DFT results

[r²SCAN+rVV10+SOC] tetragonal ScZr12Al3 (P4/mmm), Al_Zr[0] defect (site 2 of 5), relative to the pure elements, supercell of 32 atoms (remark: doubtful: it includes the strain energy of another functional's geometry): formation enthalpy = -0.52 eV
[PBEsol] Cd3Zn3SSe5 (P1), neutral S interstitial, 24-atom cell, from the pure elements: formation enthalpy = 1.43 eV
[PBEsol] hexagonal Co4PtNi (P6/mmm), Co_Pt[0] defect, relative to the pure elements, supercell of 36 atoms: formation enthalpy = 0.52 eV
[r²SCAN+D3(BJ)-ATM] tetragonal YScIn2N4 (I4/mmm), Va_Y[0] defect, relative to the pure elements, supercell of 32 atoms: formation enthalpy = 9.77 eV
[HSE06] orthorhombic TaNbWCo9 (Amm2), W_Co[0] defect (next to 8 Co, 2 Nb, 1 Ta and 1 W), relative to the pure elements, supercell of 24 atoms (remark: doubtful: it includes the strain energy of another functional's geometry): formation enthalpy = 1.00 eV
[AM05] monoclinic Al3B3P4As2 (Cm), Va_As[0] defect (4-fold site), relative to the pure elements, supercell of 48 atoms (remark: doubtful: it includes the strain energy of another functional's geometry): formation enthalpy = 1.15 eV
[r2SCAN] tetragonal Ca2Rh3PtSn4 (P-4m2), Va_Rh[0] defect (5-fold site), relative to the pure elements, supercell of 30 atoms: formation enthalpy = 1.07 eV
[HSE06] orthorhombic Ca2YAu3 (Cmmm), Au_Y[0] defect, relative to the pure elements, supercell of 24 atoms (remark: doubtful: it includes the strain energy of another functional's geometry): formation enthalpy = 0.66 eV
[PBEsol] rhombohedral Ca3CoMnO6 (R-3c), Co_Mn[0] defect, relative to the pure elements, supercell of 44 atoms: formation enthalpy = 2.06 eV
[PBEsol] HfTe5, Va_Te[0] defect (site 3 of 5) in a sheet, 30-atom supercell, Hf-rich conditions: formation enthalpy = 0.82 eV
[PBEsol] rhombohedral Pb7S6Se (R-3), Va_Pb[0] defect (next to 6 S), relative to the pure elements, supercell of 28 atoms (remark: doubtful): formation enthalpy = 1.81 eV
[MACE-MPA-0 (machine-learned potential)] CaPdNi3B (P6/mmm), neutral Pd vacancy, 36-atom cell, from the pure elements: formation enthalpy = 1.44 eV
[LDA] NiTeS2 (R-3m), neutral Te vacancy, 28-atom cell, from the pure elements (remark: doubtful: it includes the strain energy of another functional's geometry): formation enthalpy = 0.02 eV
[LDA] tetragonal BaMg4GeSi2 (P4/mmm), Va_Ba[0] defect, relative to the pure elements, supercell of 32 atoms: formation enthalpy = 3.21 eV
[PET-OMat-S (machine-learned potential)] trigonal ordered Ga0.25Al0.75As (P3m1), Va_Al[0] defect (site 5 of 6), relative to the pure elements, supercell of 64 atoms: formation enthalpy = 3.62 eV
[PET-OMat-S (machine-learned potential)] rhombohedral ordered Ta0.5Nb0.5C (R-3m), Va_C[0] defect (next to 6 Nb), relative to the pure elements, supercell of 32 atoms: formation enthalpy = -0.15 eV
[r²SCAN+D3(BJ)-ATM] trigonal MgCdZn4S6 (P3m1), Va_S[0] defect (site 4 of 6), relative to the pure elements, supercell of 36 atoms: formation enthalpy = 4.44 eV
[PBEsol] PtCu6Zn (P4/mmm), neutral Pt-on-Cu antisite (site 1 of 2), 32-atom cell, from the pure elements: formation enthalpy = -0.25 eV
[PBEsol] trigonal Zr2Ta2AlC3 (P3m1), Al_Ta[0] defect (site 4 of 4), relative to the pure elements, supercell of 48 atoms: formation enthalpy = 2.60 eV
[PBEsol] Y5Ga3 (C2/m), neutral Y vacancy (site 3 of 4), 32-atom cell, Y-rich: formation enthalpy = 2.90 eV
[r2SCAN] LaYSc6 (P-6m2), neutral Y interstitial, 24-atom cell, from the pure elements: formation enthalpy = 1.32 eV
[r2SCAN] trigonal Hf6NbSn2 (P31m), Nb_Hf[0] defect (11-fold site), relative to the pure elements, supercell of 27 atoms: formation enthalpy = 0.78 eV
[TM] trigonal Mg4Rh2Ag3 (P-3m1), Mg_Rh[0] defect, relative to the pure elements, supercell of 36 atoms (remark: doubtful: it includes the strain energy of another functional's geometry): formation enthalpy = 1.00 eV
[MACE-MPA-0+D3(BJ) (machine-learned potential)] InGa3AlP5 (P1), neutral Al-on-Ga antisite (site 2 of 3), 40-atom cell, from the pure elements: formation enthalpy = -0.33 eV
[LDA] pseudo-hollandite TlCr5S8, Va_Cr[0] defect (site 1 of 3), relative to the pure elements, supercell of 28 atoms (remark: not the ground state; doubtful: it includes the strain energy of another functional's geometry): formation enthalpy = 2.84 eV
[r2SCAN] Mg14MnGa (P-6m2), neutral Ga-on-Mg antisite (next to 1 Ga, 10 Mg and 1 Mn), 48-atom cell, from the pure elements: formation enthalpy = -0.15 eV
[LDA] tetragonal Si5C3 (I-42m), C_Si[0] defect (4-fold site), 32-atom supercell, C-rich conditions (remark: doubtful: it includes the strain energy of another functional's geometry): formation enthalpy = -0.71 eV
[PBEsol] hexagonal La10Sn3Sb3 (P-62m), Va_Sn[0] defect, relative to the pure elements, supercell of 32 atoms: formation enthalpy = 3.00 eV
[PBEsol] GaAl5P3As3 (Pm), neutral As vacancy (site 1 of 3), 24-atom cell, from the pure elements (remark: doubtful): formation enthalpy = 3.67 eV
[HSE06] cubic RbMgBO3 (P2_13), Li_i[0] defect, relative to the pure elements, supercell of 24 atoms (remark: doubtful: it includes the strain energy of another functional's geometry): formation enthalpy = 1.88 eV
[r²SCAN+SOC] Y6C2N (C2/m), neutral C-on-N antisite, 36-atom cell, from the pure elements (remark: doubtful: it includes the strain energy of another functional's geometry): formation enthalpy = 2.39 eV
[LDA] orthorhombic K2CuP (Cmcm), Cu_i[0] defect, relative to the pure elements, supercell of 32 atoms (remark: doubtful: it includes the strain energy of another functional's geometry): formation enthalpy = 2.34 eV